Calculated properties

We ran ωB97M-V/SMD//B3LYP-D4 with no outer waters on [Hg(C2H3O2)2(H2O)2]⁰(aq) (distorted seesaw, singlet, ligand bound by 2 carboxyl O; ligand, in any protonation state: acetate) and found that its lowest Hg–O(carboxyl) Wiberg bond index is 0.34, its maximum Hg–O(carboxyl) Wiberg bond index (WBI) is 0.35 and its Wiberg bond index between mercury and the aqua ligand is 0.04.